DFT results

monoclinic ZrO2 in P2_1/c, Cl-H pair (Cl_O–H_i), charge -1, at a 3-fold site of O, C1 symmetry, local vibrational mode: the 3rd highest of 3 by r²SCAN -> mode kinetic energy fraction on the defect H 0.91, squared amplitude of the normalised mass-weighted eigenvector on one O atom at a distance of 2.31 Å from the defect H 0.04
alpha-GaN, B-N pair (B_Ga–N_i), charge +3, Cs symmetry, local vibrational mode: the 11th highest of 13, in a phonon gap by r²SCAN -> fractional contribution to the mode kinetic energy from the greater contributor of 2 nitrogen atoms 1.32 Å from the defect's nitrogen 0.17, E_kin(atom)/E_kin(mode) for N at 1.32 Å from the defect N (smaller ratio of 2 such atoms) 0.16, mode kinetic energy fraction on the defect N 0.14, squared amplitude of the normalised mass-weighted eigenvector on one N atom at a distance of 1.46 Å from the defect B 0.10, mode kinetic energy fraction on the defect B 0.09, squared amplitude of the normalized mass-weighted eigenvector on a Ga atom close to the defect 0.04
Ge-I, Bi-C pair (Bi_Ge–C_Ge), at the measured lattice, charge -1, C3v symmetry, local vibrational mode: the 2nd highest of 2 by r²SCAN (remark: the structure may be metastable in r2SCAN; may depend on the cell's size and k-points) -> mode kinetic energy fraction on the defect C 0.24, mode KE fraction on one Ge at 2.02 Å from defect C (max. of 3 values) 0.05, fraction of the mode's kinetic energy on a Ge atom 2.02 Å from the defect's C atom (2nd largest fraction among 3 such atoms) 0.05, mode KE fraction on one Ge at 2.02 Å from defect C (3rd highest of 3 values) 0.05, vibration angle of the defect's C atom from a ⟨111⟩ direction 0 degrees
c-BAs, Si-H pair (Si_As–H_i), charge 0, Cs symmetry, local vibrational mode: the 3rd highest of 9 by r²SCAN -> higher of the kinetic energy distribution (KED) fractions for the 2 boron atoms 1.98 Å from the defect's silicon 0.39, lower of the kinetic energy distribution (KED) fractions for the 2 boron atoms 1.98 Å from the defect's silicon 0.36, mode kinetic energy fraction on the defect Si 0.20
2H-WS2, N-N pair (N_S–N_S), 2H polytype, at the measured lattice, charge 0, Cs symmetry, local vibrational mode: the 5th highest of 8, shared by the defect's N and N by r²SCAN -> modal KE fraction on the other defect N 0.63, kinetic energy distribution (KED) fraction for one of the two N atoms in the defect 0.31, inclination to the c axis of the motion of the other atom of the defect's nitrogen pair 85 degrees
zinc blende InP, P-P pair (P_In–P_In), charge +2, Cs symmetry, local vibrational mode: the 7th highest of 12 found about its light atoms, mostly of atoms other than the defect's P and P, in a phonon gap by r²SCAN (remark: the defect has a further local mode, which wasn't calculated; further local modes may be missing; may depend on the cell's size and k-points) -> proportion of the vibrational mode's kinetic energy localised on one phosphorus atom 2.25 Å from the defect's phosphorus 0.32, proportion of the vibrational mode's kinetic energy localised on one phosphorus atom 2.23 Å from the defect's phosphorus 0.28, fractional contribution to the mode's kinetic energy from one P neighbor 2.28 Å from the defect P (top contributor of 2 such neighbors) 0.13, E_kin(atom)/E_kin(mode) for P at 2.28 Å from the defect P (smaller ratio of 2 such atoms) 0.13
bixbyite In2O3 in Ia-3, Ti-O pair (Ti_In–O_i), charge -1, C1 symmetry, local vibrational mode: the 3rd highest of 4 by r²SCAN -> mode kinetic energy fraction on O at 2.38 Å from the defect's O 0.61, mode kinetic energy fraction on the defect O 0.12, mode kinetic energy fraction on O at 2.48 Å from the defect's O 0.11
2H-WSe2 in P63/mmc, Nb on W's site next to P on Se's site, 2H polytype, at the measured lattice, charge 0, Cs symmetry, local vibrational mode: the highest of 3 by r²SCAN -> mode kinetic energy fraction on the defect P 0.83, squared amplitude of the normalized mass-weighted eigenvector on a Nb atom 2.42 Å from the defect P 0.10, higher of the kinetic energy distribution (KED) fractions for the 2 tungsten atoms 2.37 Å from the defect's phosphorus 0.03, lower of the kinetic energy distribution (KED) fractions for the 2 tungsten atoms 2.37 Å from the defect's phosphorus 0.03, vibration angle of the defect's P atom with respect to the c-axis 77 degrees
zinc blende ZnSe in F-43m, Cl-H pair (Cl_Se–H_i), charge 0, C2v symmetry, local vibrational mode: the highest of 4, an asymmetric Zn-H-Zn stretch by r²SCAN -> mode kinetic energy fraction on the defect H 0.99, vibration angle of the defect's H atom from a ⟨110⟩ direction 0 degrees
beta-Si3N4, Mg-Ti pair (Mg_Si–Ti_Si), charge -1, C1 symmetry, local vibrational mode: the highest of 4, mostly of atoms other than the defect's Mg by r²SCAN -> squared amplitude of the normalised mass-weighted eigenvector on one N atom at a distance of 1.93 Å from the defect Mg 0.74, modal KE fraction (nearby Si, higher value of 2) 0.09, fractional contribution of a nearby silicon atom to the kinetic energy of the mode (lesser of 2 such contributions) 0.07
zinc blende GaAs in F-43m, N-Si pair (N_As–Si_As), charge -1, Cs symmetry, local vibrational mode: the highest of 6 by r²SCAN -> mode kinetic energy fraction on the defect N 0.93, squared amplitude of the normalized mass-weighted eigenvector on a Ga atom 2.06 Å from the defect N 0.03, vibration angle of the defect's N atom from a ⟨111⟩ direction 6 degrees
hexagonal La2O3 in P-3m1, Si-vacancy pair (Si_La–Vac_O), charge +2, at a 6-fold site of O, C1 but nearly Cs symmetry, local vibrational mode: the 3rd highest of 4, mostly of atoms other than the defect's Si by r²SCAN -> squared amplitude of the normalised mass-weighted eigenvector on one O atom at a distance of 1.68 Å from the defect Si 0.52, kinetic energy distribution (KED) fraction for the more strongly contributing of 2 O atoms located 1.65 Å from the defect Si 0.14, squared amplitude of the normalised mass-weighted eigenvector on one O atom at a distance of 1.66 Å from the defect Si 0.13, kinetic energy distribution (KED) fraction for the more weakly contributing of 2 O atoms located 1.65 Å from the defect Si 0.13, mode kinetic energy fraction on the defect Si 0.08